Computed values

We ran r2SCAN on NiAg (R-3m) and found that its magnetization M is 0.22 Bohr magnetons per atom.
We ran LDA on Pt3IrGe2Si2 (Pm) (+1.5% biaxial strain in the (010) plane) and found that its near-Fermi-level density of states (DOS, window half-width ≈ 0.2 eV) is 0.254 states/eV per atom.
When rhombohedral SnSiGe₂ (R3m) is calculated with PBEsol, the volume is 24.8 Å^3/atom.
We ran GLLB-SC on beta-tridymite SiO2 (P63/mmc) (-0.8% biaxial strain in the (10-10) plane) (remark: doubtful) and found that its harmonic mean of the directional hole effective masses is 1.713 m_e.
When Si3Ge5 (P-43m) (-1% biaxial strain in the (001) plane) is calculated with PBE, the volume is 22.2 Å^3/atom.
We ran PBEsol on trigonal Hf₃W₃Zr₂C₄ (P3m1) (+1.2% biaxial strain in the (0001) plane) and found that its perpendicular strain ε⊥ along the (0001) normal is -0.804 %.
We ran MACE-MPA-0 (machine-learned potential) on TiNbN2 (C2/m) (-1% biaxial strain in the (001) plane) and found that its volume is 10.1 Å^3/atom.
When orthorhombic HfTi₅Si₆ (Pmmm) (at 20 GPa) is calculated with rSCAN, the near-Fermi-level density of states (DOS, window half-width ≈ 0.4 eV) is 0.468 states/eV per atom.
We ran SevenNet-0 (machine-learned potential) on monoclinic Li₄Co₃OF₈ (Cm) and found that its volume is 10.0 Å^3/atom.
We ran MACE-MPA-0 (machine-learned potential) on ScGaO3 (R32) and found that its incompressibility is 177 GPa.
When rhombohedral GeSi₂C₂ (R3m) is calculated with PBE (remark: doubtful: it includes the strain energy of another functional's geometry), the E_form is 0.08 eV/atom.
We ran r²SCAN+D3(BJ) on AlBAs2 (P-6m2) and found that its near-Fermi-level density of states (DOS, window half-width ≈ 0.4 eV) is 0.329 states/eV per atom.
When trigonal MgCuO₂ (P3m1) is calculated with PBEsol, the near-Fermi-level density of states (DOS, window half-width ≈ 0.4 eV) is 0.561 states/eV per atom.
We ran LDA on InGaAsBi (Pmm2) (on the lattice of InGaAsSb) (remark: doubtful) and found that its near-Fermi-level density of states (DOS, window half-width ≈ 0.2 eV) is 0.046 states/eV per atom.
When monoclinic Al₂TaNbO₈ (Cm) (-1% biaxial strain in the (010) plane) is calculated with MACE-MPA-0 (machine-learned potential), the volume is 12.1 Å^3/atom.
We ran PBE+U on tetragonal NaBaV₂F₁₁ (I4/m) and found that its length of lattice vector a is 8.099 Å and its lattice constant c is 11.32 Å.